r²SCAN predicts that HfAgSi2 in P4/nmm has a volume of 16.6 Å³ per atom.
AM05 predicts that tetragonal TiFeN in P4/nmm (remark: doubtful: it includes the strain energy of another functional's geometry) has an energy of formation of -1.26 eV per atom.
MVS predicts that tetragonal ZnInN in P4/nmm has a density of states within about 0.2 eV of the Fermi level of 0.323 states/eV per atom.
rVV10 gives MnH2 in I4/mmm (at 5 GPa) (remark: not the ground state) a volume of 5.9 Å³ per atom.
HSE predicts that Ba3SrPo4 in Pm-3m has a bulk modulus of 27 GPa.
SCAN gives trigonal Ge2SnS2Te in P3m1 (remark: doubtful: it includes the strain energy of another functional's geometry) an energy of formation of -0.18 eV per atom.
HSEsol predicts that orthorhombic ordered Si0.5Ge0.4Sn0.1 in Imm2 has a calculated smallest direct gap of 0.531 eV.
r2SCAN+rVV10 gives orthorhombic MgCu2ZnO4 in Pmm2 (remark: doubtful: it includes the strain energy of another functional's geometry) an energy of formation of -1.25 eV per atom.
EAM (force field) gives orthorhombic Ag7Cu in Cmmm a lowest optical phonon at the zone centre (negative if imaginary) of 69.35 cm⁻¹.
PET-OMat-S (machine-learned potential) gives rhombohedral SrSc2FeO6 in R-3 a lowest optical phonon at the zone centre (negative if imaginary) of 72.03 cm⁻¹.
GGA-PBEsol gives Ca3CdO4 in Pmmm an energy of formation of -2.55 eV per atom.
GGA-PBEsol predicts that cubic Mn3FeZn12 in Im-3m has a volume of 12.8 Å³ per atom.